First-principles data

elementary step Mo(PF₃)₆* → Mo(PF₃)₅* + PF₃* over the Si termination of hexagonal MoSi₂(10-11) | harmonic transition-state theory on r²SCAN+rVV10//rev-vdW-DF2 (remark: the same calculation in rev-vdW-DF2 missed its lab check on barriers) | decadic logarithm of the forward rate coefficient in s⁻¹ at 200 °C: -2.1 | decadic logarithm of the forward rate coefficient in s⁻¹ at 300 °C: 0.6 | decadic logarithm of the forward rate coefficient in s⁻¹ at 400 °C: 2.5 | log10 k_b (s⁻¹ per site, unit coverages) at 300 °C: -5.5 | log10 of the reactive uptake coefficient per gas-surface collision at T = 300 °C: -12.8
clean monoclinic WO₃(001), ordered monolayer of the thiol C11H22S (R-SH → RS* + H*, R = undec-10-enyl, H* on a surface anion), 3.69 molecules/nm², 2 per cell | rev-vdW-DF2 (remark: this kind of calculation missed its lab check; protons moved, so the layer isn't quite the equation's product) | monolayer thickness (top atom of the uncoated surface to top atom of the molecules, excluding H): 9.5 angstrom
HfO₂ in the tetragonal P42/nmc phase with 9.38% titanium substitution on the cation sublattice, stress-free, Hf₂₉Ti₃O₆₄ SQS supercell, one configuration | hybrid DFT (HSE06) (remark: not checked against measurements; the tetragonal cell is distorted, and is tetragonal only on average) | theoretical band gap E_g (counting any defect levels): 5.2 eV
the aqueous equilibrium [Fe(C3H3O4)(H2O)5]²⁺ ⇌ [Fe(C3H2O4)(H2O)4]⁺ + H2O + H⁺, ligand, in any protonation state: malonate | ωB97M-V/SMD//B3LYP-D4 with 12 explicit outer waters (remark: this method missed its lab check; the method's mean absolute error on like measurements is 1.6 log units) | acid dissociation constant (pKa) at 25 °C: -2.9 | standard reaction Gibbs energy at 25 °C: -16.8 kJ/mol
Mo native oxide, modeled as a-MoO₃ with 4.1 OH/nm², MoCl5 adsorbed on a full inhibitor layer of ethanol (bound by EtOH + OH* → C2H5O* + H2O; 3.4 per nm²), less one molecule per cell,, 1.46 nm² supercell, gas pressure 10 Pa | transition-state theory on r²SCAN+rVV10 (remark: not checked against measurements; one patch of a glass that a learned potential made; with estimated vibrations) | log10 of the equilibrium site occupancy (fraction of sites) by the intact molecule at 400 °C, neglecting reactions: -2.8
gaseous MoH2Cl3, name: trichlorodihydridomolybdenum | r²SCAN-D4//ωB97X-D3(BJ) (remark: not checked against measurements) | vertical ionization energy: 8.78 eV | adiabatic IE with rearrangement upon ionization: 8.33 eV | EA_v: 1.69 eV | AEA: 2.51 eV | vertical detachment energy of the anion: 3.12 eV
gaseous Ir(NMe2), name: (dimethylamido)iridium | ωB97M-V//ωB97X-D3(BJ) | energy change on structural relaxation of the anion after vertical electron attachment: -0.04 eV
unsupported 8-cation-layer (100) slab cleaved from ferroelectric o-HfO₂ (Pca21), c-axis polarization, substitution of 2 F for one O on both sides of the slab (2 per side, cell area 25 Å²) | HSE06 on r²SCAN+rVV10 geometries (remark: not checked against measurements) | E_surf (mean of both faces, relative to the crystal and free HF and H2O at 0 K): -1.1 J/m² | total energy referenced to the monoclinic (P21/c) bulk crystal and isolated HF and H₂O at T = 0 K: -140.6 meV per cation | E_rel of the parent crystal (reference: bulk monoclinic P21/c): 72.4 meV per cation | substitution energy per O replaced with 2 F, relative to the clean slab, with HF as reactant and H₂O as by-product (negative if exothermic): -2.061 eV | absolute vacuum-level difference between the two surfaces: 0.00 eV | ionization energy shift with respect to the bare film (referenced to the bulk band edge, average of both faces): 1.55 eV